{"compound": "Li2HgGeSe4", "space_group": "Pna21", "method": "r2SCAN+rVV10", "density [g/cm³]": 5.08, "E_hull (compound itself excluded from the hull) [meV per atom]": -3, "atomisation energy per atom [eV atom⁻¹]": 3.10, "lab value": "Li2HgGeSe4 (orthorhombic, Pmn21): density = 5.119 g/cm³ (calculated from X-ray cell)"}
{"compound": "CsYO₂", "space_group": "R-3m, no. 166", "method": "r2SCAN+rVV10", "density [g/cm³]": 5.77, "E_hull (compound itself excluded from the hull) [meV per atom]": -57, "atomisation energy per atom [eV atom⁻¹]": 5.67}
{"compound": "RuRh₂Si₄", "space_group": "I4₁22, no. 98", "method": "r²SCAN", "density [g/cm³]": 6.87, "atomisation energy per atom [eV atom⁻¹]": 5.77, "Fermi-level density of states [per eV per atom]": 0.015}
{"compound": "SrPd₃Be₂", "space_group": "P6/mmm, no. 191", "method": "r²SCAN", "density [g/cm³]": 7.50, "E_hull (compound itself excluded from the hull) [meV per atom]": -19, "atomisation energy per atom [eV atom⁻¹]": 4.22, "Fermi-level density of states [per eV per atom]": 0.29}